{"compound": "Rb4Mo5O15(SeO3)2·2H2O", "space_group": "C2", "method": "r2SCAN", "energy spacing of the two uppermost valence bands [eV]": 0.01}
{"compound": "RhSiTe3", "space_group": "R-3", "method": "r²SCAN+rVV10", "energy spacing of the two uppermost valence bands [eV]": 0.10}
{"compound": "KLiBeS2", "space_group": "I-4m2", "method": "r2SCAN", "energy spacing of the two uppermost valence bands [eV]": 0.00}
{"compound": "bowieite (Rh2S3)", "method": "r2SCAN", "energy spacing of the two uppermost valence bands [eV]": 0.11}
{"compound": "orthorhombic Na3Pm2(BO3)3", "space_group": "Amm2", "method": "r2SCAN", "energy spacing of the two uppermost valence bands [eV]": 0.10}
{"compound": "monoclinic KNaMoS4", "space_group": "P2_1/m", "method": "r²SCAN+rVV10", "energy spacing of the two uppermost valence bands [eV]": 0.00}
{"compound": "triclinic C5H18B9N", "space_group": "P-1", "method": "r²SCAN+rVV10", "energy spacing of the two uppermost valence bands [eV]": 0.00}
{"compound": "monoclinic C7H5BrO2", "space_group": "P2_1/c", "method": "r²SCAN+rVV10", "energy spacing of the two uppermost valence bands [eV]": 0.00}
{"compound": "tetragonal K2SrPa2O7", "space_group": "I4/mmm", "method": "r2SCAN", "energy spacing of the two uppermost valence bands [eV]": 0.06}
{"compound": "monoclinic Cs2PbZn2S4", "space_group": "C2/m", "method": "r²SCAN+rVV10", "energy spacing of the two uppermost valence bands [eV]": 0.75}
{"compound": "monoclinic RbAcPtO3", "space_group": "C2/m", "method": "r2SCAN", "energy spacing of the two uppermost valence bands [eV]": 0.35}
{"compound": "monoclinic InGaF4", "space_group": "C2/c", "method": "r2SCAN", "energy spacing of the two uppermost valence bands [eV]": 2.10}